SiMe3Cl adsorbed on bare zinc-blende ZnS(110), coverage 0.82 per nm², intact by rev-vdW-DF2//r2SCAN+rVV10 (remark: the same calculation in r2SCAN+rVV10 missed its lab check) → E_ads (negative for stable adsorption) -0.57 eV
NHNH on Rh(100) by optB88-vdW//rev-vdW-DF2 (remark: the same calculation in rev-vdW-DF2 missed its lab check) → adsorption energy (negative values indicate binding) -3.05 eV, formation energy ΔE_f with respect to gaseous NH3 and H2 0.13 eV
clean monoclinic HfO2(001) substrate after N2H4 adsorption, coverage 0.95 per nm², intact by r2SCAN+rVV10 in VASP (remark: the surface is metastable, as it has a lower form) → E_ads (negative for stable adsorption) -2.17 eV
InMe3 adsorbed on GaN(0001), with three Cl for every four top Ga atoms, coverage 0.95 per nm², intact by ωB97M-V//r2SCAN+rVV10 (remark: not checked against measurements; partly dissociated, with a bond stretched by over 18%; the slab has an unscreened polarization field; a bond of the surface opens) → E_ads (negative for stable adsorption) -1.27 eV
Co(CO)4 adsorbed on Co/Si-terminated CoSi(100) precovered with 6.8 Cl per nm², 1.17 nm² cell by optB88-vdW//rev-vdW-DF2 (remark: the same calculation in rev-vdW-DF2 missed its lab check on clean surfaces; the surface itself rearranges; the layer rearranges into a higher form than its reference, and a lower one may exist; a pose with a barely broken bond is lower; an adsorbed state may be short-lived; it may split as it lands) → adsorption energy (negative values indicate binding) -1.43 eV
WOCl4 on Si-terminated tetragonal WSi2(112) with 7.2 preadsorbed H atoms per nm², 1.24 nm² cell by rev-vdW-DF2 (remark: this method missed its lab check on clean surfaces; the layer rearranges into a higher form than its reference, and a lower one may exist) → adsorption energy (negative values indicate binding) -1.62 eV
adsorbed MoO2Cl2 on Si-terminated Mo3Si(110) carrying 7.4 pre-adsorbed Cl per nm², 1.35 nm² cell by rev-vdW-DF2 (remark: this method missed its lab check on clean surfaces; the layer rearranges into a higher form than its reference, and a lower one may exist) → adsorption energy (negative values indicate binding) -1.01 eV
AlH(CH3)2 adsorbed on Al/Ni-terminated NiAl(110) precovered with 3.0 (EtCp) per nm², 1.64 nm² cell by r2SCAN+rVV10//rev-vdW-DF2 (remark: the same calculation in rev-vdW-DF2 missed its lab check on clean surfaces) → adsorption energy (negative values indicate binding) -1.57 eV
InMe3 adsorbed on TiN(111), with a full layer of F in the places of the next N, coverage 1.08 per nm², intact by rev-vdW-DF2 (remark: not checked against measurements; an idealized termination) → E_ads (negative for stable adsorption) -0.42 eV
Si(OEt)4 adsorbed on Si(111), with one Cl on each top Si atom, coverage 0.87 per nm², intact by r2SCAN+rVV10 (remark: not checked against measurements) → E_ads (negative for stable adsorption) -0.62 eV
adsorbed cyclo-C(CH3)(SiH3)CHCHCHCH on the Si-terminated (210) surface of HfSi (indexed with b < c < a) by optB88-vdW//rev-vdW-DF2 (remark: the same calculation in rev-vdW-DF2 missed its lab check) → adsorption energy (negative values indicate binding) -1.93 eV, formation energy referenced to gas-phase CH4, SiH4 and H2 4.65 eV
pyridine adsorbed on GaAs(100)-(2×2), ending in As dimers with one H each, coverage 0.78 per nm², intact by HSE06-D3//r2SCAN+rVV10 (remark: not checked against measurements) → E_ads (negative for stable adsorption) -0.61 eV
NbBr5 adsorbed on the Si-terminated NbSi2(10-12) surface precovered with 13.7 Si atoms/nm², 1.53 nm² cell by RPBE//rev-vdW-DF2 (remark: the same calculation in rev-vdW-DF2 missed its lab check on clean surfaces; the surface itself rearranges; the layer has a lower arrangement that the search missed) → adsorption energy (negative values indicate binding) -0.32 eV
SiMe2(NMe2)2 adsorbed on fluorinated bixbyite Y2O3(111), with 3.1 bridging F per nm², coverage 0.52 per nm², intact by r2SCAN+rVV10 (remark: not checked against measurements) → E_ads (negative for stable adsorption) -1.36 eV
ScBr3_ad on the Al3Sc(111) facet terminated by both Al and Sc and already bearing CH3 at a surface density of 8.6 nm⁻², 1.16 nm² cell by RPBE//rev-vdW-DF2 (remark: the same calculation in rev-vdW-DF2 missed its lab check on clean surfaces; the layer rearranges into a higher form than its reference, and a lower one may exist) → adsorption energy (negative values indicate binding) -0.80 eV
CO bound to hydroxylated monoclinic ZrO2(001), areal density of bridging OH 7.5/nm², coverage 0.93 per nm², intact by r2SCAN+rVV10 (remark: not checked against measurements) → E_ads (negative for stable adsorption) -0.41 eV
Al(CH3CH(CH2)CH3)2(EtCp) adsorbed on Al-terminated Ni2Al3(10-11) by r2SCAN+rVV10//rev-vdW-DF2 (remark: the same calculation in rev-vdW-DF2 missed its lab check; an adsorbate's ring lies on the surface, and has nearly left its metal) → adsorption energy (negative values indicate binding) -2.24 eV, formation energy E_f with respect to solid aluminum and gaseous CH4 and H2 11.31 eV
adsorbed SiH3CH3 on Si-terminated CoSi2(111) carrying 5.4 pre-adsorbed Co per nm², 1.12 nm² cell by optB88-vdW//rev-vdW-DF2 (remark: the same calculation in rev-vdW-DF2 missed its lab check on clean surfaces; an adsorbed state may be short-lived; it may split as it lands) → adsorption energy (negative values indicate binding) -1.75 eV
NO adsorbed on bare hexagonal La2O3(0001), coverage 0.83 per nm², intact by ωB97M-V//r2SCAN+rVV10 (remark: not checked against measurements) → E_ads (negative for stable adsorption) -0.13 eV
OH adsorbed at the bare (001) facet of anatase-phase TiO2, coverage 0.78 per nm², intact by rev-vdW-DF2//r2SCAN+rVV10 (remark: not checked against measurements; the real surface's reconstruction is left out; the surface is metastable, as it has a lower form; a bond of the surface opens) → E_ads (negative for stable adsorption) -2.32 eV
MoCl5 on an isolated h-BN monolayer (no support), coverage 0.74 per nm², intact by RPBE-D3//r2SCAN+rVV10 (remark: not checked against measurements) → E_ads (negative for stable adsorption) -0.47 eV
Ti(OiPr)4 adsorbed on fluorinated rutile SnO2(110), with 4.7 terminal F and 4.7 bridging F per nm², coverage 0.58 per nm², intact by rev-vdW-DF2//r2SCAN+rVV10 (remark: not checked against measurements; the gap nearly closes, so it's sensitive to the cell and method; depends on the slab's thickness) → E_ads (negative for stable adsorption) -1.31 eV
F adatom on the Si-terminated (011) facet of IrSi, with lattice parameters b < a < c and 5.1 F atoms per nm² preadsorbed, 1.57 nm² cell by optB88-vdW//rev-vdW-DF2 (remark: the same calculation in rev-vdW-DF2 missed its lab check on clean surfaces; the surface itself rearranges; the layer rearranges into a higher form than its reference, and a lower one may exist; an adsorbed state may be short-lived) → adsorption energy (negative values indicate binding) -4.15 eV, weakening of adsorption relative to the clean surface (positive if weaker) 1.33 eV
freestanding WSe2 monolayer with adsorbed B2H6, coverage 0.66 per nm², intact by ωB97M-V//r2SCAN+rVV10 (remark: not checked against measurements) → E_ads (negative for stable adsorption) -0.27 eV
(CH3)3CNH2 adsorbed on Ru(0001) in the presence of 1.3 preadsorbed ethylbenzene molecules per nm², 1.59 nm² cell, PhEt: ethylbenzene by rev-vdW-DF2 (remark: this method missed its lab check on clean surfaces) → adsorption energy (negative values indicate binding) -1.19 eV
acetic acid adsorbed on fluorinated α-Al2O3(1-102), with 8.2 terminal F and 8.2 bridging F per nm², coverage 0.82 per nm², intact by HSE06-D3//r2SCAN+rVV10 (remark: not checked against measurements; the surface is metastable, as it has a lower form; a bond of the surface opens) → E_ads (negative for stable adsorption) -2.41 eV
MoH2(EtCp)2 adsorbed on Mo(110) precovered with 9.1 H per nm², 1.75 nm² cell by r2SCAN+rVV10//rev-vdW-DF2 (remark: the same calculation in rev-vdW-DF2 missed its lab check on clean surfaces; an adsorbate's ring lies on the surface, and has nearly left its metal) → adsorption energy (negative values indicate binding) -4.86 eV
SiF4 on hydroxylated wurtzite-phase ZnO(0001) carrying 5.6 μ-OH groups per nm², coverage 0.92 per nm², intact by r2SCAN+rVV10 (remark: not checked against measurements; the slab has an unscreened polarization field; a bond of the surface opens) → E_ads (negative for stable adsorption) -1.90 eV
IrCp(CO)2 adsorbed on Ir(211) precovered with 7.7 CO per nm², 1.82 nm² cell by r2SCAN+rVV10//rev-vdW-DF2 (remark: the same calculation in rev-vdW-DF2 missed its lab check on clean surfaces; an adsorbate's ring lies on the surface, and has nearly left its metal; an adsorbed state may be short-lived) → adsorption energy (negative values indicate binding) -3.61 eV
Si2Cl6_ad on the NiSi(111) facet terminated by both Ni and Si and already bearing CH2CHCH2 at a surface density of 1.7 nm⁻², 1.16 nm² cell by optB88-vdW//rev-vdW-DF2 (remark: the same calculation in rev-vdW-DF2 missed its lab check on clean surfaces) → adsorption energy (negative values indicate binding) -0.84 eV, weakening of adsorption relative to the clean surface (positive if weaker) -0.13 eV
AlH3(N(CH3)3) adsorbed on Al-terminated RuAl(100) precovered with 2.5 (EtCp) per nm², 1.61 nm² cell by r2SCAN+rVV10//rev-vdW-DF2 (remark: the same calculation in rev-vdW-DF2 missed its lab check on clean surfaces; the layer rearranges into a higher form than its reference, and a lower one may exist; the search may have missed a lower arrangement of the layer) → adsorption energy (negative values indicate binding) -1.85 eV
Si2H6 on Si-terminated tetragonal MoSi2(112) with 6.5 preadsorbed Br atoms per nm², 1.24 nm² cell by optB88-vdW//rev-vdW-DF2 (remark: the same calculation in rev-vdW-DF2 missed its lab check on clean surfaces; the surface itself rearranges; the layer has a lower arrangement that the search missed) → adsorption energy (negative values indicate binding) -0.47 eV, weakening of adsorption relative to the clean surface (positive if weaker) -0.01 eV